DFT results

| formula | space group | method | remark | result |
|---|---|---|---|---|
| TiNbRu2 | Fm-3m | PBEsol | doubtful | density of states within about 0.2 eV of the Fermi level 0.954 states/eV per atom |
| monoclinic InCdPd10 | C2/m, no. 12 | PBEsol | doubtful: it relaxed to a cell whose proportions differ from the given one's by over 8% | formation energy -0.25 eV per atom |